DFT results

Within r²SCAN, Y2O2(O2) in C2/m is found to have an elastic shear modulus of 48.6 GPa and an elastic modulus of 131 GPa. Within r²SCAN, Zn2ScAlO5 in P63/mmc is found to have a ρ_calc of 4.73 g/cm3, a decomposition energy ΔEd (compound minus competing phases) of 45 meV per atom and a cohesive energy Ec of 5.45 eV per atom. BaWS4 in I41/a (gap: G0W0, wavelength: 589, thickness: 500) was studied in r2SCAN with independent particles and G0W0's gap, at long wavelengths, where its independent-particle refractive index in the long-wavelength limit equals 2.36 and its zero-frequency birefringence at the independent-particle level equals 0.033. WFeBaKO5F in C2 was studied in r2SCAN+U, where its net magnetic moment μ equals 0.0 μB per atom. Y2Bi12O26Te6S in Fmm2 was studied in r2SCAN+rVV10, where its bulk modulus B0 equals 55 GPa. a CuNiCo6B4(101) slab in Pm was studied in r²SCAN, where its E_surf equals 2.7 J m⁻². Within PBEsol, Ho4Sb3 in I4/mmm is found to have a formation enthalpy of -1.0 eV per atom. GaMg2BiO6 in R3 was studied in r²SCAN, where its net magnetic moment μ equals 0.0 μB per atom. ScMoC2 in R-3m was studied in r²SCAN, where its bulk modulus B0 equals 257 GPa. PbSb2Te in R3m was studied in r2SCAN+rVV10, where its net magnetic moment μ equals 0.0 μB per atom. AlBeYO4 in Pnma (temperature: 300) was studied in Boltzmann equation in PET-MAD, on a structure that the potential relaxed and DFT didn't, where its mean phonon thermal conductivity κph at 300 K from the Peierls-Boltzmann equation with a learned interatomic potential equals 8.54 W/m·K, its κL along the highest-κL direction (BTE, MLIP, 300 K) equals 9.19 W/m·K, its phonon thermal conductivity κph in the direction where it is lowest, from the Boltzmann equation with an ML potential at 300 K equals 7.75 W/m·K, its max/min LTC anisotropy at 300 K (MLIP-BTE) equals 1.19, its average isotopically pure lattice thermal conductivity at 300 K (BTE, machine-learning potential) equals 8.54 W/m·K and its mode-averaged relative phonon linewidth ⟨Γ/ω⟩ (MLFF + BTE, 300 K) equals 2.12 %. Within r2SCAN+rVV10, LiMg4Cu4Ge4 in P-42m is found to have a minimum principal-axis plasma energy ħω_p,min of 4.15 eV, an ωp,mid/ωp,max (principal values) of 1 and a solar absorptivity of a planar surface of 44 %.